gas-phase reaction Ru(MeCp)2 → Ru(cyclo[C(CH2)CHCHCHCH])(MeCp) + H; r2SCAN-D4//PBE0-D3(BJ) (remark: not checked against measurements); enthalpy of reaction at 298 K: 359.7 kJ/mol
the reaction CHC* → C2* + H* on N/Ti-terminated TiN(100); RPBE//rev-vdW-DF2; activation barrier relative to the adsorbed reactant: 2.36 eV
Mn substituting for Al at the Σ5 (310)[001] symmetric tilt grain boundary in CsCl-type RuAl, 1.18 solute atoms per nm²; PBEsol + Landauer transport (remark: the same calculation in r2SCAN missed its lab check on pure metals' clean boundaries; what a magnetic solute adds depends strongly on the functional; may not be converged); spin-up areal resistance: 4.50 fΩ m²; spin-down specific resistance: 4.45 fΩ m²
gaseous Mo(NMe2)4, name: tetrakis(dimethylamido)molybdenum; B2GP-PLYP-D3(BJ)//ωB97X-D3(BJ) (remark: not checked against measurements); VIE: 5.00 eV; IE_ad: 4.99 eV
one Na atom on free-standing monolayer 1H-WS2 with two S vacancies, one in each face and as close as they can be; RPBE on r2SCAN+rVV10 geometries (remark: the same calculation in r2SCAN+rVV10 missed its lab check); E_ads at the most favorable site, referenced to the isolated atom, positive for binding: 1.61 eV; relative energy of the permeation transition state (reference: isolated atom): 6.14 eV; ΔE at the most stable site, relative to an adatom on the defect-free sheet: -1.20 eV; energy difference between the penetration transition state and an adatom on the pristine sheet, positive if the transition state is higher: 6.55 eV
t-HfO2 (P42/nmc), film constrained in plane to the (111) net of the polar phase, biaxially strained by +1%, in its own energetically favored orientation; DFT-LDA (remark: the same calculation in r2SCAN+rVV10 missed its lab check; functionals disagree widely); mean strain-clamped static permittivity, electronic plus ionic: 64.6; static relative permittivity perpendicular to the film plane, strain held fixed, 4-fold axis inclined about 55° to the normal: 44.7; smallest principal value of εr^S (static): 17.7; middle principal static relative permittivity at fixed strain: 63.9; highest principal static k value at fixed strain: 112.1
In_6 on bare β-Mo2N-type tetragonal W2N(001), adsorption only, no surface reaction; RPBE (remark: the same calculation in r2SCAN+rVV10 missed its lab check; a larger cell may hold a lower, longer shape; the surface is metastable, as it has a lower form); energy of the heaped or upright form less the flat-lying form: 0.29 eV
one Li atom on free-standing monolayer 1T-PtSe2 with one Se vacancy in the upper face; rev-vdW-DF2 on r2SCAN+rVV10 geometries (remark: not checked against measurements); ΔE‡ for downward passage through the sheet, relative to the landing site on the upper face: 1.18 eV; penetration barrier from below, relative to the landing site: 0.99 eV
the gas-phase ion-pair formation e⁻ + AlCl3(OH2) → AlCl2(OH2)⁺ + Cl⁻ + e⁻; PBE0-D3(BJ)//ωB97X-D3(BJ) (remark: not checked against measurements); thermodynamic energy threshold E_thr at 0 K: 7.99 eV
aqueous Si-N acid hydrolysis of Si(NH2)3-N(SiH3)2 (SiN cluster model) with H3O⁺, extra explicit waters: 3, etchant: 1 M, mechanism: associative; ωB97M-V/SMD//B3LYP-D4 (remark: this method missed its lab check; probably overstates the barrier, as another protonated group would leave first; ωB97M-V's Si-N barriers are far below those from measured etch rates); overall free-energy barrier ΔG‡ (25 °C, largest climb from the reactants or any earlier minimum): 80.1 kJ/mol; log10 k (Eyring, per bond, k in s⁻¹, 25 °C, 1 M etchant): -1.2
amorphous In-Ga-Zn oxide (In:Ga:Zn = 1:1:4), O atom (bonded to 2 In and 1 Zn; 3.03 Å from the defect) at an O vacancy holding one H (charge +1; as H on metal; the missing O was bonded to 1 In, 1 Ga and 1 Zn; nearest metals In at 1.8 Å, Zn at 2.5 Å, Ga at 2.6 Å, In at 3.2 Å and Zn at 3.4 Å); r2SCAN meta-GGA (remark: such values missed their lab check; a learned potential made the glass); C_Q(¹⁷O): 4.08 MHz; η (EFG): 0.37
dissociative electron attachment to gas-phase ZrH2F yielding ZrH2⁻ + F; r2SCAN-D4//ωB97X-D3(BJ) (remark: not checked against measurements); thermodynamic energy threshold E_thr at 0 K: 6.23 eV